Computed values

Task: estimate the DFT (PBEsol) result for the (100) face of ordered PdGe0.5Si0.5 (P21, #4) (14.8 Å film).
Answer: density of states within about 0.2 eV of the Fermi energy 0.354 states/eV per atom

Task: estimate the DFT (PBE) result for the (10-10) surface of ScNbInC (P63mc) (11.3 Å film).
Answer: density of states within about 0.2 eV of the Fermi energy 0.631 states/eV per atom

Q: What does DFT (PBEsol) give for the (10-10) surface of TiMoN2 (P-3m1) (12.3 Å film)?
A: The density of states within about 0.2 eV of the Fermi energy is 0.376 states/eV per atom.

Task: estimate the DFT-LDA result for the (001) face of beta-FeB (Pnma, #62) (4.0 Å film).
Answer: density of states within about 0.2 eV of the Fermi energy 0.378 states/eV per atom, spin polarisation in the vicinity of the Fermi level -48.55 % and maximum local spin moment 2.514 μB